Simulation summary

hexagonal TaCoIr (P6_3/mmc, no. 194) / HSE / lowest Γ-point phonon frequency excluding acoustic modes (imaginary reported as negative) 116.3 cm⁻¹
monoclinic Sr4AsBr5 (C2/m, no. 12) / GGA-PBEsol / lowest Γ-point phonon frequency excluding acoustic modes (imaginary reported as negative) 27.96 cm⁻¹
rhombohedral CoAlF6 (R-3, no. 148) / PET-OMat-S (machine-learned potential) / lowest Γ-point phonon frequency excluding acoustic modes (imaginary reported as negative) 108.5 cm⁻¹
cubic AgBSi4N4 (P-43m, no. 215) / PET-OMAD-S (machine-learned potential) / lowest Γ-point phonon frequency excluding acoustic modes (imaginary reported as negative) 37.22 cm⁻¹
tetragonal FeRhAl2 (P4/mmm, no. 123) / r²SCAN / lowest Γ-point phonon frequency excluding acoustic modes (imaginary reported as negative) 178.8 cm⁻¹
MgAl2ZrO6 (P-3m1) / rigid-ion Morse (force field) / lowest Γ-point phonon frequency excluding acoustic modes (imaginary reported as negative) 131.3 cm⁻¹
trigonal Pb2Hg2Se3Te (P3m1, no. 156) / PET-OMat-S (machine-learned potential) / lowest Γ-point phonon frequency excluding acoustic modes (imaginary reported as negative) 15.77 cm⁻¹
hexagonal SrFe2O6 (P6_3/mcm, no. 193) / N12 (remark: not the ground state) / lowest Γ-point phonon frequency excluding acoustic modes (imaginary reported as negative) -138.9 cm⁻¹
monoclinic Co4Ag3Al (Cm, no. 8) / MACE-MPA-0 (machine-learned potential) / lowest Γ-point phonon frequency excluding acoustic modes (imaginary reported as negative) 66.74 cm⁻¹
monoclinic Cu2ZrS3 (Cc, no. 9) / PET-OMAD-S (machine-learned potential) / lowest Γ-point phonon frequency excluding acoustic modes (imaginary reported as negative) 28.08 cm⁻¹
orthorhombic InAlPAs (Pmm2, no. 25), uniaxially strained by +3% along [001], zero transverse strain / GGA-PBEsol / lowest Γ-point phonon frequency excluding acoustic modes (imaginary reported as negative) 78.79 cm⁻¹
trigonal Hf2TiAl3C2 (P3m1, no. 156) / PET-OMat-S (machine-learned potential) / lowest Γ-point phonon frequency excluding acoustic modes (imaginary reported as negative) 44.83 cm⁻¹
monoclinic La2Mn2CSi2 (C2/m, no. 12) / PET-OMat-S (machine-learned potential) / lowest Γ-point phonon frequency excluding acoustic modes (imaginary reported as negative) 90.61 cm⁻¹
WMoS3Se, sheet, +1% uniaxial strain in its plane, at right angles to a shortest lattice vector / HSE / lowest Γ-point phonon frequency excluding acoustic modes (imaginary reported as negative) 128.7 cm⁻¹
orthorhombic In2AlP3 (Imm2, no. 44) / PET-OMat-S+D3(BJ) (machine-learned potential) / lowest Γ-point phonon frequency excluding acoustic modes (imaginary reported as negative) 64.12 cm⁻¹
cooperite (PtS), biaxially strained by -0.75% in the (001) plane / DFT-LDA / lowest Γ-point phonon frequency excluding acoustic modes (imaginary reported as negative) 103.2 cm⁻¹